Crystal, Space group, Functional, Result
Ba2RuRhGe2, #115, GGA-PBEsol, elastic stiffness coefficient c33 15.44 GPa; elastic stiffness coefficient c44 12.05 GPa; Voigt-Reuss-Hill Poisson ratio ν_VRH 0.206; aggregate compressional wave velocity V_P 2.948 km s⁻¹; polycrystalline transverse sound velocity 1.794 km s⁻¹; θ_D from elastic constants 200.4 K
SrHf2Pt2, #139, GGA-PBEsol, elastic stiffness coefficient c33 142.6 GPa; elastic stiffness coefficient c44 36.83 GPa; direction-averaged Drude plasma frequency 3.456 eV; free-carrier plasma energy in the ab plane 3.709 eV; c-axis unscreened plasma energy 2.881 eV; direction-averaged ρλ 19.02 10⁻¹⁶ Ω m²
YScGa, #129, HSEsol, elastic stiffness coefficient c33 149.6 GPa; elastic stiffness coefficient c44 46.49 GPa; Voigt-Reuss-Hill Poisson ratio ν_VRH 0.248; aggregate compressional wave velocity V_P 5.129 km s⁻¹; polycrystalline transverse sound velocity 2.970 km s⁻¹; θ_D from elastic constants 342.3 K
SrCuAg, #187, optB88-vdW, elastic stiffness coefficient c33 49.03 GPa; elastic stiffness coefficient c44 22.20 GPa; Voigt-Reuss-Hill Poisson ratio ν_VRH 0.307; aggregate compressional wave velocity V_P 3.491 km s⁻¹; polycrystalline transverse sound velocity 1.841 km s⁻¹; θ_D from elastic constants 210.1 K
MgCdHg2Se4, #121, GGA-PBEsol, elastic stiffness coefficient c33 59.71 GPa; elastic stiffness coefficient c44 21.26 GPa; Voigt-Reuss-Hill Poisson ratio ν_VRH 0.368; aggregate compressional wave velocity V_P 3.311 km s⁻¹; polycrystalline transverse sound velocity 1.512 km s⁻¹; θ_D from elastic constants 167.2 K
Mo2NiSi2, #127, HSE, elastic stiffness coefficient c33 305.6 GPa; elastic stiffness coefficient c44 130.4 GPa; Voigt-Reuss-Hill Poisson ratio ν_VRH 0.310; aggregate compressional wave velocity V_P 7.012 km s⁻¹; polycrystalline transverse sound velocity 3.676 km s⁻¹; θ_D from elastic constants 519.3 K
TaMo8, #139, HSE, elastic stiffness coefficient c33 519.9 GPa; elastic stiffness coefficient c44 111.9 GPa; Voigt-Reuss-Hill Poisson ratio ν_VRH 0.292; aggregate compressional wave velocity V_P 6.406 km s⁻¹; polycrystalline transverse sound velocity 3.472 km s⁻¹; θ_D from elastic constants 461.1 K
SrMgAu2In2, #164, HSE, elastic stiffness coefficient c33 68.49 GPa; elastic stiffness coefficient c44 18.06 GPa; Voigt-Reuss-Hill Poisson ratio ν_VRH 0.348; aggregate compressional wave velocity V_P 3.105 km s⁻¹; polycrystalline transverse sound velocity 1.497 km s⁻¹; θ_D from elastic constants 172.6 K
Cu2GaZn3, #115, GGA-PBEsol, elastic stiffness coefficient c33 116.5 GPa; elastic stiffness coefficient c44 27.33 GPa; direction-averaged Drude plasma frequency 8.975 eV; free-carrier plasma energy in the ab plane 9.064 eV; c-axis unscreened plasma energy 8.793 eV; direction-averaged ρλ 7.347 10⁻¹⁶ Ω m²
MgHgSiGeP4, #82, GGA-PBEsol, elastic stiffness coefficient c33 99.46 GPa; elastic stiffness coefficient c44 47.35 GPa; ω_max(Γ) of the simulation cell 466.2 cm^-1; excess enthalpy over a mechanical mixture of I-4 MgHgSi2P4 and I-4 MgHgGe2P4 -0.143 meV per atom; Voigt-Reuss-Hill Poisson ratio ν_VRH 0.298; aggregate compressional wave velocity V_P 5.316 km s⁻¹
YLa2Ga3, P4/mmm, HSE, elastic stiffness coefficient c33 91.45 GPa; elastic stiffness coefficient c44 49.70 GPa; Voigt-Reuss-Hill Poisson ratio ν_VRH 0.248; aggregate compressional wave velocity V_P 4.149 km s⁻¹; polycrystalline transverse sound velocity 2.402 km s⁻¹; θ_D from elastic constants 270.0 K
HfZrAg, P4/nmm, GGA-PBEsol, elastic stiffness coefficient c33 124.3 GPa; elastic stiffness coefficient c44 75.67 GPa; Voigt-Reuss-Hill Poisson ratio ν_VRH 0.324; aggregate compressional wave velocity V_P 4.042 km s⁻¹; polycrystalline transverse sound velocity 2.065 km s⁻¹; θ_D from elastic constants 253.6 K